KTaSi₂O₇ [P4bm], H interstitial defect (Hᵢ) | the study of a defect (r2SCAN, against HSE06's band edges, with one trapped carrier's self-interaction removed) | defect's formation energy in mid-gap, under the growth that favours it: 0.13 eV
La₄O₄TeSe [P4/mmm], As incorporated on the Se sublattice (AsSe) | the study of a defect (r2SCAN, against HSE06's band edges, with one trapped carrier's self-interaction removed) | defect's formation energy in mid-gap, under the growth that favours it: -0.10 eV
Ba₂Al₂S₅ [C2/c], Fe incorporated on the Al sublattice (FeAl) | the study of a defect (r2SCAN, against HSE06's band edges) | defect's formation energy in mid-gap, under the growth that favours it: 0.18 eV
PX-phase PbTiO₃, Al incorporated on the Ti sublattice (AlTi) | the study of a defect (r2SCAN, against HSE06's band edges, with one trapped carrier's self-interaction removed) | defect's formation energy in mid-gap, under the growth that favours it: 0.26 eV | peak energy of the acceptor's emission: 1.60 eV | defect's classical barrier to capture: 0.60 eV